Computed values

* AgHgVO₄ (space group Imma): DFT-HSE06 theoretical smallest direct gap 2.59 eV
* Bi₄Nb₄O₁₅Cl₂ (space group P1̄): DFT-HSE06 theoretical smallest direct gap 3.97 eV, theoretical band gap with SOC 3.42 eV
* Y₄In₂Se₇ (space group P2₁/m): DFT-HSE06 theoretical smallest direct gap 1.23 eV
* LuAlTe3 (space group C2/m): HSE06+D3 theoretical smallest direct gap 1.40 eV, theoretical band gap with SOC 1.14 eV, ρ 6.20 g/cm^3, decomposition energy ΔEd (compound minus competing phases) 66 meV atom⁻¹
* CuThNS (space group R3̄m): DFT-HSE06 theoretical smallest direct gap 2.46 eV
* Tl₂VO₄(AsO₄) (space group I4̄): DFT-HSE06 theoretical smallest direct gap 3.02 eV
* Cs₃SnPo₃ (space group C2/m): r2SCAN+rVV10 theoretical smallest direct gap 1.11 eV
* Cu₂CdGeSe₂S₂ (space group C2): DFT-r2SCAN theoretical smallest direct gap 0.44 eV
* Al₇Te₁₀ (space group R32): r2SCAN+rVV10 theoretical smallest direct gap 1.77 eV
* YCuMg₃S₅ (space group Pnnm): HSEsol theoretical smallest direct gap 2.47 eV, ρ 3.60 g/cm^3, decomposition energy ΔEd (compound minus competing phases) 41 meV atom⁻¹
* Li₂TeF₆ (space group P3̄1m): DFT-HSE06 theoretical smallest direct gap 5.57 eV
* Ba2AsSe (space group I41/amd): DFT-HSE06 theoretical smallest direct gap 0.93 eV, theoretical band gap with SOC 0.87 eV
* Ba₄Ge₃O₁₀ (space group C2/c): DFT-PBEsol theoretical smallest direct gap 3.68 eV
* MgHf(BO₃)₂ (space group R3̄): r2SCANh theoretical smallest direct gap 6.65 eV, ρ 5.46 g/cm^3, decomposition energy ΔEd (compound minus competing phases) 6 meV atom⁻¹
* KNaSn₂O₃ (space group P2₁3): DFT-HSE06 theoretical smallest direct gap 1.46 eV, theoretical band gap with SOC 1.33 eV
* lithium pertechnetate (space group F4̄3m): DFT-HSE06 theoretical smallest direct gap 5.22 eV